transition-state theory on HSE06-D3(BJ)//r2SCAN+rVV10 run on amorphous HfO2 film surface with an areal OH density of 6.7/nm², reaction O-H* + Hf(NMe2)4 → O-Hf(NMe2)3* + HNMe2 (Hf(NMe2)4 = tetrakis(dimethylamido)hafnium) at a full inhibitor layer of butanoic acid (bound by nPrCOOH + OH* → C4H7O2* + H2O; 5.0 per nm²), 1.19 nm² periodic slab, gas held at 10 Pa (remark: not checked against measurements; from a constrained structure, not a true saddle; one patch of a glass that a learned potential made; the final products' energy is unknown; with estimated vibrations) finished: base-10 logarithm of the per-site net rate in s⁻¹ at 150 °C, assuming no competing reactions = -71.4, base-10 logarithm of the per-site net rate in s⁻¹ at 250 °C, assuming no competing reactions = -58.8, base-10 logarithm of the per-site net rate in s⁻¹ at 350 °C, assuming no competing reactions = -50.2
transition-state theory on HSE06-D3(BJ)//r2SCAN+rVV10 run on amorphous SiO2 film surface with an areal OH density of 4.1/nm², reaction O-H* + Ru(tmm)(CO)3 → O-Ru(CO)3(tmm·H)* (Ru(tmm)(CO)3 = tricarbonyl(trimethylenemethane)ruthenium) at a full inhibitor layer of phenylphosphonic acid (bound by PhPO3H2 + OH* → PC6H6O3* + H2O; 3.4 per nm²), 1.45 nm² periodic slab, gas held at 10 Pa (remark: not checked against measurements; a surface atom is drawn up, over an unknown barrier; from a constrained structure, not a true saddle; one patch of a glass that a learned potential made; the final products' energy is unknown; the slab has a lower form; with estimated vibrations) finished: base-10 logarithm of the per-site net rate in s⁻¹ at 150 °C, assuming no competing reactions = -54.5, base-10 logarithm of the per-site net rate in s⁻¹ at 250 °C, assuming no competing reactions = -44.4, base-10 logarithm of the per-site net rate in s⁻¹ at 350 °C, assuming no competing reactions = -37.5
transition-state theory on optB88-vdW//r2SCAN+rVV10 run on clean Cu(111), reaction [C8H18O3P]* + Ru(tmm)(CO)3 → [C8H18O3P]Ru(tmm)(CO)2* + CO (Ru(tmm)(CO)3 = tricarbonyl(trimethylenemethane)ruthenium) at a full inhibitor layer of octylphosphonic acid (bound by OctPO3H2 → PC8H18O3* + ½ H2; 5.4 per nm²), less one molecule per cell,, 1.48 nm² periodic slab, gas held at 10 Pa (remark: not checked against measurements; from a constrained structure, not a true saddle; its electronic state is in doubt; the final products' energy is unknown; the reference layer relaxed to a lower form; with estimated vibrations) finished: base-10 logarithm of the per-site net rate in s⁻¹ at 150 °C, assuming no competing reactions = -44.4, base-10 logarithm of the per-site net rate in s⁻¹ at 250 °C, assuming no competing reactions = -36.1, base-10 logarithm of the per-site net rate in s⁻¹ at 350 °C, assuming no competing reactions = -30.5
transition-state theory on rev-vdW-DF2//r2SCAN+rVV10 run on clean W(110), reaction HfCl4 → HfCl3* + Cl* at a full inhibitor layer of octylphosphonic acid (bound by OctPO3H2 → PC8H18O3* + ½ H2; 5.4 per nm²), 1.48 nm² periodic slab, gas held at 10 Pa (remark: not checked against measurements; a higher saddle may lie on the way; from a constrained structure, not a true saddle; includes a rearrangement of the surface; other bonds change too; the inhibitors move aside, over an unknown barrier; with estimated vibrations) finished: base-10 logarithm of the per-site net rate in s⁻¹ at 150 °C, assuming no competing reactions = -25.5, base-10 logarithm of the per-site net rate in s⁻¹ at 250 °C, assuming no competing reactions = -20.9, base-10 logarithm of the per-site net rate in s⁻¹ at 350 °C, assuming no competing reactions = -17.7
transition-state theory on rev-vdW-DF2//r2SCAN+rVV10 run on clean Ru(0001), reaction Hf(NMe2)4 → C8H23HfN4* + H* (by C-H scission; Hf(NMe2)4 = tetrakis(dimethylamido)hafnium) at a full inhibitor layer of butylsilane (bound by SiH3(nBu) → SiC4H10* + H2; 6.3 per nm²), less one molecule per cell,, 1.57 nm² periodic slab, gas held at 10 Pa (remark: not checked against measurements; a surface atom is drawn up, over an unknown barrier; from a constrained structure, not a true saddle; the final products' energy is unknown; the reference layer relaxed to a lower form; with estimated vibrations) finished: base-10 logarithm of the per-site net rate in s⁻¹ at 150 °C, assuming no competing reactions = -69.7, base-10 logarithm of the per-site net rate in s⁻¹ at 250 °C, assuming no competing reactions = -57.7, base-10 logarithm of the per-site net rate in s⁻¹ at 350 °C, assuming no competing reactions = -49.5